DFT results

[DFT (r2SCAN)] Fe2PdMn6 [C2/m, no. 12], +1.6% biaxial strain parallel to (001), zero out-of-plane strain (remark: not the ground state; doubtful): electronic DOS in a window of about ±0.2 eV centered on the Fermi energy = 0.759 states/eV per atom, spin polarization around the Fermi energy = -9.10 %, largest local magnetic moment (spin contribution) = 3.314 μ_B
[PET-OMat-S (machine-learned potential)] Sc4RhCu2In [R-3m, no. 166]: atomic volume = 18.5 A^3/atom
[DFT-PBEsol] Hg2PbBi5 [Cm, no. 8], +1.6% isotropic strain within the (010) plane: longest Hg bond length in the first coordination shell = 3.967 Å, out-of-plane strain normal to (010) = -2.155 %
[PET-OMat-S (machine-learned potential)] Nb2Ru7Co [P3m1, no. 156]: frequency of the lowest Γ-point optical mode (negative values denote imaginary frequencies) = 33.10 cm⁻¹
[HSE06+D3(BJ)] GeCl2F3I [Cmce, no. 64], at a pressure of 0.5 GPa: computed band-gap energy = 3.20 eV
[hybrid DFT (HSE06)] ScGaB2O6 [R-3, no. 148]: computed band-gap energy = 6.50 eV
[AM05] YScAu2Cd2 [P4/mmm, no. 123]: electronic DOS in a window of about ±0.2 eV centered on the Fermi energy = 0.482 states/eV per atom
[DFT-PBEsol] FrK2Ag3Sb2 [R-3m, no. 166]: elastic stiffness coefficient c33 = 33.28 GPa, elastic stiffness coefficient c44 = 15.90 GPa, isotropic Poisson ratio (VRH) = 0.261, isotropic aggregate VP = 2.574 km/s, aggregate shear-wave velocity VS = 1.463 km/s, Debye temperature (elastic) = 152.8 K